[HSE06] gallium mononitride, substitutional Cr impurity at the Ga site, uncharged, 3 unpaired e⁻ (remark: from a small supercell, whose images affect the defect strongly; the force constants are rough): longitudinal force constant ΦL(Cr–N) for the 3 N atoms nearest to Cr = 9.0 eV/Å², spring constant along the line from chromium to the 4th closest nitrogen atom = 5.3 eV/Å²